DFT results

CaCdZnSi2 [I-4m2] was studied in WC, where its density of states within about 0.2 eV of the Fermi energy equals 0.303 states/eV per atom.

Sr$_{2}$WInO$_{6}$ [Fm$\bar{3}$m, No. 225] was studied in LDA (VWN) (remark: doubtful: the average over energy may be far from the value at the Fermi level itself, and can even change the other way), where its density of states within about 0.2 eV of the Fermi energy equals 0.733 states/eV per atom.

Within WC, BaSr4La4 [I4/mmm] is found to have a density of states within about 0.2 eV of the Fermi energy of 1.558 states/eV per atom.

Sr3Zn [P4/mmm] (+3% biaxial strain in the (001) plane) was studied in GGA-PBEsol, where its density of states within about 0.2 eV of the Fermi energy equals 0.951 states/eV per atom, its Fermi velocity averaged over the Fermi surface equals 3.310 10⁵ m/s, its strain-induced change in total energy equals 5.231 meV per atom and its half-trace of the in-plane stress tensor (compression negative) equals 0.864 GPa.

Ta3Si5Ge [C2] was studied in r²SCAN-L, where its density of states within about 0.2 eV of the Fermi energy equals 0.347 states/eV per atom.

Co$_{4}$Al$_{3}$Si [R3, No. 146] (under +5.4% shear between [1$\bar{1}$00] and [0001]) was studied in LDA, where its density of states within about 0.2 eV of the Fermi energy equals 0.816 states/eV per atom.

PtCo$_{3}$Al$_{4}$ [P4/mmm, No. 123] was studied in MS-B86bl, where its density of states within about 0.2 eV of the Fermi energy equals 0.280 states/eV per atom.

Ti$_{6}$MoFe [I4/mmm, No. 139] (+1.5% uniaxial deformation along [001]) was studied in LDA, where its density of states within about 0.2 eV of the Fermi energy equals 1.427 states/eV per atom.

Within AM05, CdAl2C [P63/mmc] (on the lattice of GaAl2C) is found to have a density of states within about 0.2 eV of the Fermi energy of 0.311 states/eV per atom.

Within mBEEF, Mn2RhAuSb2 [P-4m2] is found to have a density of states within about 0.2 eV of the Fermi energy of 0.372 states/eV per atom, a spin polarization ratio near the Fermi energy of 33.62 % and a largest atomic spin magnetic moment of 4.166 μB.

Sn$_{3}$CdS$_{4}$ [Pm$\bar{3}$m, No. 221] (-2.4% (001) biaxial strain) was studied in GGA-PBEsol, where its density of states within about 0.2 eV of the Fermi energy equals 0.162 states/eV per atom, its strain-induced change in total energy equals 15.43 meV per atom and its half-trace of the in-plane stress tensor (compression negative) equals -4.446 GPa.

Mn$_{3}$FeB$_{3}$C [Pm, No. 6] (+2.4% (001) biaxial strain, out-of-plane dimension fixed) was studied in HSE06 (remark: doubtful: it relaxed to a cell whose proportions differ from the given one's by over 8%), where its density of states within about 0.2 eV of the Fermi energy equals 0.224 states/eV per atom, its spin polarization ratio near the Fermi energy equals -22.23 %, its largest atomic spin magnetic moment equals 3.545 μB, its strain-induced change in total energy equals 12.95 meV per atom and its half-trace of the in-plane stress tensor (compression negative) equals 8.994 GPa.

Within GGA-PBEsol, MnPt5Zn4 [P4/mmm] is found to have a density of states within about 0.2 eV of the Fermi energy of 0.294 states/eV per atom, a spin polarization ratio near the Fermi energy of -5.97 %, a largest atomic spin magnetic moment of 3.720 μB, a magnetocrystalline anisotropy energy (MAE, easy axis positive) of 0.239 meV per atom, a K$_{u}$ of 2.720 MJ/m³ and an element-resolved orbital moment for the most magnetic element of 0.047 μB.

Within MS-B86bl, PdSi$_{2}$ [C2/m, No. 12] is found to have a density of states within about 0.2 eV of the Fermi energy of 0.258 states/eV per atom.

Within OFR2, BaCaPd$_{2}$Si$_{2}$ [P4mm, No. 99] is found to have a density of states within about 0.2 eV of the Fermi energy of 0.669 states/eV per atom.

Ti2Ag [I4/mmm] was studied in r²SCAN, where its density of states within about 0.2 eV of the Fermi energy equals 0.603 states/eV per atom and its Fermi velocity averaged over the Fermi surface equals 3.677 10⁵ m/s.

TiMnPdCd [Pmmm, No. 47] (+1.5% (010) biaxial strain, out-of-plane dimension fixed) was studied in r²SCAN (remark: doubtful), where its density of states within about 0.2 eV of the Fermi energy equals 0.693 states/eV per atom, its Fermi velocity averaged over the Fermi surface equals 3.784 10⁵ m/s, its spin polarization ratio near the Fermi energy equals -19.34 % and its largest atomic spin magnetic moment equals 3.358 μB.

CrCo2Ge [Fm-3m] was studied in r²SCAN, where its density of states within about 0.2 eV of the Fermi energy equals 0.479 states/eV per atom, its Fermi velocity averaged over the Fermi surface equals 2.784 10⁵ m/s, its spin polarization ratio near the Fermi energy equals 94.44 % and its largest atomic spin magnetic moment equals 2.306 μB.

Within TM, Ca$_{2}$PdAu$_{3}$In$_{2}$ [P3m1, No. 156] (+1% (0001) biaxial strain) is found to have a density of states within about 0.2 eV of the Fermi energy of 0.481 states/eV per atom.

Within GGA-PBEsol, TiMoCo3Ga3 [P-4m2] is found to have a density of states within about 0.2 eV of the Fermi energy of 0.676 states/eV per atom.

Fe$_{4}$Ni$_{2}$ZnGa [P$\bar{4}$m2, No. 115] was studied in GGA-PBEsol, where its density of states within about 0.2 eV of the Fermi energy equals 0.560 states/eV per atom, its spin polarization ratio near the Fermi energy equals -11.08 % and its largest atomic spin magnetic moment equals 2.555 μB.

Within r²SCAN, RhCo$_{3}$Ag$_{3}$Au [P$\bar{4}$m2, No. 115] (remark: doubtful: it relaxed to a cell whose proportions differ from the given one's by over 8%) is found to have a density of states within about 0.2 eV of the Fermi energy of 0.678 states/eV per atom, a spin polarization ratio near the Fermi energy of -62.67 % and a largest atomic spin magnetic moment of 2.131 μB.

Within r²SCAN, RuMo$_{3}$ [P2$_{1}$/m, No. 11] (at p = 6 GPa) is found to have a density of states within about 0.2 eV of the Fermi energy of 0.847 states/eV per atom.

Ca$_{2}$Al$_{3}$Ga$_{5}$ [Amm2, No. 38] was studied in GGA-PBEsol, where its density of states within about 0.2 eV of the Fermi energy equals 0.233 states/eV per atom.